Simulation summary

an O vacancy with added H near the interface of amorphous Al2O3 on amorphous SiO2, 2.1 Å into the amorphous Al2O3 from interface 1
functional: HISS
remark: one site in one model; a metastable level in HSE06; the passivant doesn't stay bonded at the defect; an unsure charge correction; its depth differs with its charge; the same calculation in HSE06 missed its lab check
(+3/+2) charge transition level above the VBM of amorphous Al<sub>2</sub>O<sub>3</sub>: 4.36 eV